- acetylacetone (enol) adsorbed on a free monolayer of h-BN, coverage 0.74 per nm², intact: RPBE-D3//r²SCAN+rVV10 (remark: not checked against measurements) adsorption energy E_ads (negative = exothermic) -0.47 eV